[r2SCAN+rVV10] Bi3TeS6 (P-1, triclinic): bulk modulus = 26 GPa
[r2SCAN] Nb5Ir (Cmmm, orthorhombic): bulk modulus = 212 GPa